Simulation summary

crystal  space group  system  theory  remark  defect formation energy at mid-gap [eV]
InAl3P4  P-43m  In vacancy, in the growth that favours it most  r2SCAN with HSE06 band edges  further charges may be stable  3.63
Ca3MgO4  Cmmm  Mg on Ca's site, site 4f at 0.25 0.25 0.5, in the growth that favours it most  r2SCAN with HSE06 band edges  -  0.16
BiS3Sc  P21/m, no. 11  magnesium-on-scandium substitution, at the allowed chemical potentials that minimize its formation energy  r2SCAN+rVV10 with HSE06 band edges  -  0.19
BCl2O3RbZn2  R32, no. 155  hydrogen at an interstitial site, at the allowed chemical potentials that minimize its formation energy  r2SCAN with HSE06 band edges  -  1.30
witherite (BaCO3)  Pnma, no. 62  oxygen vacancy, 8d (0.08, 0.04, 0.82), at the defect's most favourable chemical potentials  r2SCAN with HSE06 band edges  -  1.48
beta-LaS2  -  bromine-on-sulfur substitution, growth environment most conducive to this defect, lattice site 4c (0.39, 0.25, 0.14)  r2SCAN with HSE06 band edges  -  0.55
Ba3N8O6P6  P-3, no. 147  nitrogen vacancy, Wyckoff 6g, x = 0.02, y = 0.33, z = 0.4, equilibrium with the decomposition phases  r2SCAN with HSE06 band edges  further charges may be stable  2.38
4H-CSi  -  chromium-on-silicon substitution, 2b position, (x, y, z) = (1/3, 2/3, 0.25), growth chemical potentials giving the defect its lowest E_form  r2SCAN with HSE06 band edges  -  1.84
O7Sr2V2  C2/m, no. 12  hydrogen at an interstitial site, at the allowed chemical potentials that minimize its formation energy  r2SCAN with HSE06 band edges  -  0.35
CsPrS2  R-3m, no. 166  zirconium-on-praseodymium substitution, at the allowed chemical potentials that minimize its formation energy  r2SCAN+rVV10 with HSE06 band edges  further charges may be stable  -0.42
double perovskite CaO6Sr2W  P21/c, no. 14  lithium-on-strontium substitution, at the allowed chemical potentials that minimize its formation energy  r2SCAN with HSE06 band edges  -  0.96
AsFeS  P21/c, no. 14  chlorine-on-sulfur substitution, at the allowed chemical potentials that minimize its formation energy  r2SCAN with HSE06 band edges  -  1.73